First-principles data

Formula	Case	Functional	Minimum nonbonded C(ads)···Ru(surf) distance [Å]
benzotriazole adsorbed on Ru(0001), with a full layer of H in fcc hollows	coverage 0.99 per nm², intact	r2SCAN+rVV10	3.72